1. cubic CaF2(110) with a cubic InAs(110) overlayer: r2SCAN+rVV10 work of separation 0.30 J/m², shortest distance across 2.13 Å, interface dipole 2.26 eV
2. Pm-3m ScPt3(110) on Cmc21 Sr2Nb2O7(010): r2SCAN+rVV10 (remark: this method failed a lab check: work of separation) work of separation 1.56 J/m²
3. cubic CoSi(100) with a hexagonal AuSn(10-11) overlayer: r2SCAN+rVV10 work of separation 2.09 J/m², shortest distance across 2.29 Å, contact potential 0.04 eV
4. tetragonal CuInS2(110) with a cubic CuCl(110) overlayer: r2SCAN+rVV10 work of separation 0.83 J/m², shortest distance across 2.19 Å, interface dipole 0.05 eV
5. cubic MgO(100) with a cubic PbS(100) overlayer: r2SCAN+rVV10 work of separation 0.51 J/m², shortest distance across 2.97 Å, interface dipole -0.20 eV
6. cubic FeNi3(111) with a cubic Pt(111) overlayer: r2SCAN+rVV10 work of separation 4.62 J/m², shortest distance across 2.40 Å, contact potential 0.60 eV
7. Cmc21 MoP2(010) on Fm-3m Tl2PtCl6(100): r2SCAN+rVV10 (remark: this method failed a lab check: work of separation) work of separation 0.21 J/m²
8. Pnma NiSi(001) on Pnnm FeP2(010): r2SCAN+rVV10 (remark: this method failed a lab check: work of separation) work of separation 2.74 J/m²
9. P4/mmm MnIr(110) on P63/mcm Zr5Ge3(0001): r2SCAN+rVV10 work of separation 4.03 J/m², shortest distance across 2.44 Å, contact potential 0.78 eV
10. orthorhombic TiGe2(111) with a cubic ThP(100) overlayer: r2SCAN+rVV10 work of separation 1.53 J/m², shortest distance across 2.46 Å, contact potential -1.52 eV
11. Pnma SrH2(001) on C2/c LaNbO4(110): r2SCAN+rVV10 work of separation 1.40 J/m², shortest distance across 2.36 Å, interface dipole 0.70 eV
12. Pnma Ni2Si(100) on P42/nmc HfO2(001): r2SCAN+rVV10 (remark: this method failed a lab check: work of separation) work of separation 1.58 J/m²
13. cubic ZrW2(111) with a tetragonal CoPt(101) overlayer: r2SCAN+rVV10 work of separation 5.31 J/m², shortest distance across 2.60 Å, contact potential 0.00 eV
14. Co(0001) deposited on SiO2(0001) (quartz structure): r2SCAN+rVV10 (remark: this method failed a lab check: a work of adhesion's change between two substrates) work of separation 0.32 J/m², work of adhesion (at most twice the metal's surface energy) 0.32 J/m², contact angle 151 degrees; vs lab value: Co on SiO2: work of adhesion = 0.901 J/m² (1803 K, liquid metal, in Ar, sessile drop)
15. In(101) on BaO-ended BaSnO3(001) (cubic perovskite structure): r2SCAN+rVV10 (remark: this method failed a lab check: a work of adhesion's change between two substrates) work of separation 0.74 J/m², work of adhesion (at most twice the metal's surface energy) 0.74 J/m², contact angle 64 degrees
16. Sb(0001) deposited on CoSi2(111) (fluorite type): r2SCAN+rVV10 work of separation 0.92 J/m², work of adhesion (at most twice the metal's surface energy) 0.60 J/m², contact angle 0 degrees, spacing 2.21 Å